* PtSSe/HfNI vdW heterojunction: r2SCAN+rVV10 binding energy Eb 14.95 meV Å⁻², van der Waals gap 3.658 angstrom, interlayer dipole step 0.143 eV